DFT results

GeS3Sc4 in I4/mmm | phonons alone in r2SCAN, at 300 K | electron λ_mfp (300 K, r2SCAN, any SOC correction applied) 7.3 nm | r2SCAN electron-phonon resistivity at 300 K, SOC-corrected where applicable 21.85 micro-ohm cm